{"compound": "Re5Al3", "space_group": "#123", "method": "r²SCAN", "shear modulus [GPa]": 108, "Young's modulus [GPa]": 284}
{"compound": "Na2PdH2", "space_group": "#139", "method": "r²SCAN+rVV10", "magnetic moment [μB/atom]": 0.0}
{"compound": "Ga6TeSe4S4", "space_group": "Pmmn", "method": "DD-RSH-CAM with spin-orbit coupling", "calculated excess of the least direct gap over the band gap by DD-RSH-CAM [eV]": 0.15}
{"compound": "YTc3Si", "space_group": "#129", "method": "r²SCAN+rVV10", "volume [Å³/atom]": 17}
{"compound": "Ti3MoC4", "space_group": "#221", "method": "r²SCAN", "bulk modulus [GPa]": 290}
{"compound": "Ca6FeN5", "space_group": "#5", "method": "r²SCAN", "bulk modulus [GPa]": 71}
{"compound": "zinc-blende InAs", "space_group": "F-43m", "method": "HSE06+D3", "calculated least direct gap [eV]": 0.60, "density [g/cm³]": 5.76, "expt.": "band gap = 0.36 eV (sphalerite, at Γ), density = 5.667 g/cm³ (zincblende)"}
{"compound": "CH2O2F2·HF", "space_group": "#2", "method": "r²SCAN+rVV10", "shear modulus [GPa]": 3, "Young's modulus [GPa]": 8}
{"compound": "Sc3RuC4", "space_group": "#12", "method": "r²SCAN", "magnetic moment [μB/atom]": 0.0}
{"compound": "AgAl5", "space_group": "R-3m", "method": "revTPSS", "volume [Å³/atom]": 16}
{"compound": "Te7S2", "space_group": "#5", "method": "r²SCAN+rVV10", "magnetic moment [μB/atom]": 0.0}
{"compound": "Sr4V3C3Cl4F4", "space_group": "Cmcm", "method": "r²SCAN", "calculated band gap [eV]": 0.0}
{"compound": "V5SbO15 (001)", "space_group": "#85", "method": "r²SCAN+rVV10", "ionization potential [eV]": 8.4}
{"compound": "CoAl6Si2 (10-10)", "space_group": "#189", "system": "treated as non-magnetic", "method": "r²SCAN", "surface energy [J/m2]": 0.9}
{"compound": "La2ZnO4", "space_group": "Pnma", "method": "DD-r²SCANH with spin-orbit coupling", "calculated band gap [eV]": 5.3}
{"compound": "CaAg2O4", "space_group": "#88", "method": "r²SCAN", "calculated band gap [eV]": 1.3}
{"compound": "Ti6NbN7", "space_group": "R-3", "system": "no spin", "method": "r²SCAN", "calculated band gap [eV]": 0.0}
{"compound": "Si14CP12H4", "space_group": "#8", "method": "r²SCAN", "remark": "without LO-TO splitting", "highest zone-center phonon [cm-1]": 3154}
{"compound": "Hg6CdAs4Br6", "space_group": "Pa-3", "method": "r²SCAN+rVV10", "electrons' distance to the next band at their edge [eV]": 0.06, "holes' least distance to the next band, among the states near their edge [eV]": 0.00, "hole mass in the lightest direction [mₑ]": 2.46, "hole mass in the heaviest direction [mₑ]": 2.46, "distance from the holes' edge to the other spin's [eV]": 0.00, "holes' distance to the next band at their edge [eV]": 0.02}
{"compound": "GaVO4", "space_group": "#63", "system": "temperature: 300", "method": "HSE", "lattice thermal conductivity in its best direction at 300 K by the Boltzmann equation in HSE06 [W/(m K)]": 14.04, "mean lattice thermal conductivity with one isotope of each element at 300 K by the Boltzmann equation in HSE06 [W/(m K)]": 11.22, "share of the heat-carrying phonons' scattering that is by four-phonon collisions at 300 K by the Boltzmann equation in HSE06 [%]": 4.0, "free path beyond which half of the heat is carried at 300 K by the Boltzmann equation in HSE06 [nm]": 47.0, "lattice thermal conductivity along a at 300 K by the Boltzmann equation in HSE06 [W/(m K)]": 14.04, "lattice thermal conductivity along b at 300 K by the Boltzmann equation in HSE06 [W/(m K)]": 10.64}
{"compound": "HfZrIr2Sb2 (101)", "space_group": "#115", "method": "r²SCAN", "remark": "may be polar", "surface energy [J/m2]": 1.8}
{"compound": "Zn2NF", "space_group": "#33", "method": "r²SCAN", "bulk modulus [GPa]": 43}
{"compound": "ZnGa4ON4", "space_group": "#186", "method": "HSE", "least vertical distance from the electrons' band to the next, near its edge, in HSE06, up to 5 eV [eV]": 0.38}
{"compound": "Bi2MgO4", "space_group": "#135", "method": "r²SCAN+rVV10", "formation energy [eV/atom]": -1.8}
{"compound": "BeAl10O16", "space_group": "#160", "system": "temperature: 300, grain: 20", "method": "HSE", "lattice thermal conductivity in its best direction at 300 K by the Boltzmann equation in HSE06 [W/(m K)]": 12.92, "mean lattice thermal conductivity with one isotope of each element at 300 K by the Boltzmann equation in HSE06 [W/(m K)]": 11.94, "share of the heat-carrying phonons' scattering that is by four-phonon collisions at 300 K by the Boltzmann equation in HSE06 [%]": 9.1, "free path beyond which half of the heat is carried at 300 K by the Boltzmann equation in HSE06 [nm]": 32.9, "lattice thermal conductivity along a at 300 K by the Boltzmann equation in HSE06 [W/(m K)]": 12.92, "lattice thermal conductivity along b at 300 K by the Boltzmann equation in HSE06 [W/(m K)]": 12.92}
{"compound": "Li8Mn8Ga9SbTe24", "space_group": "#119", "method": "HSE", "remark": "the magnetic order is undecided", "largest atomic moment [μB]": 4.50, "magnetisation [T]": 0.00, "lead of parallel spins over the best other order [meV per magnetic atom]": -35}
{"compound": "orthorhombic perovskite LaYO3", "method": "r²SCAN", "electronic permittivity": 4.25, "lowest optical vibration at Γ [cm⁻¹]": 64, "highest vibration at Γ, with the longitudinal shift [cm⁻¹]": 612, "mean frequency of the polar vibrations [cm⁻¹]": 88}
{"compound": "Cs2GeCl4", "space_group": "Cmcm", "method": "r²SCAN+rVV10", "bulk modulus [GPa]": 17}
{"compound": "Mg6ZrS8", "space_group": "#164", "method": "HSE", "magnetic moment [μB/atom]": 0.0}
{"compound": "GeSe", "space_group": "#26", "method": "optB86b-vdW", "density [g/cm³]": 5.28, "energy above competing phases [meV/atom]": 9, "expt.": "GeSe (orthorhombic, Pnma): density = 5.529 g/cm³"}
{"compound": "CuPdTe2", "space_group": "P-3m1", "method": "GGA-PBEsol", "resistivity at 300 K [μΩ cm]": 14}
{"compound": "YCu2Zn (10-16)", "space_group": "#194", "method": "r²SCAN", "work function [eV]": 3.4}